With DFT-r2SCAN, we obtain for a Ga atom (bonded to 4 O; 3.71 Å from the defect) at interstitial H (charge -1; as H on metal; nearest metals In at 1.7 Å, Zn at 3.2 Å, Ga at 3.4 Å, Ga at 3.7 Å and Zn at 3.8 Å) in low-density amorphous InGaZnO4 (4.75 g/cm³) (remark: such values missed their lab check; a learned potential made the glass; usually not the lowest form at this charge) a quadrupole coupling C_Q of ⁷¹Ga of 23.5 MHz and a field-gradient asymmetry η of 0.31.